DFT results

Formula; Symmetry; Functional; Remark; ΔH_f [eV/atom]
In5P2Bi2Sb; #5; r2SCAN; -; -0.19
ordered Sn0.5Ge0.0625Si0.4375; #81; PBEsol; -; 0.12
Li3YBi2; P-3m1; r2SCAN-L; doubtful: it includes the strain energy of another functional's geometry; -0.74
BaCa2AlO4F; #140; r2SCAN; -; -3.44
Mg2Al3GaO8; R-3m; optPBE-vdW; doubtful: it includes the strain energy of another functional's geometry; -3.01
HfPt6Ge6; #191; PET-OMat-S (machine-learned potential); -; -0.27
ScSbSTe2; #44; AM05; doubtful: it includes the strain energy of another functional's geometry; -0.67
CdZn6Se7; R3m; PBEsol; -; -0.64
MgSc4InC2; P-6m2; r2SCAN; -; -0.59
Ga7N3Sb2As2; P1; r2SCAN; -; -0.19
NaPb3Ta2O9; #164; HSE06; -; -1.81
TaIrGe; #111; BLYP; doubtful: it includes the strain energy of another functional's geometry; -0.34
ZrPdGe2; #129; PBEsol; -; -0.69
VPtSe4; #12; MS2; doubtful: it includes the strain energy of another functional's geometry; -0.50
sulphuryl chloride; #43; SevenNet-l3i5+D3(BJ) (machine-learned potential); -; -0.85
Y2ReRu2; #71; MACE-MPA-0 (machine-learned potential); -; -0.23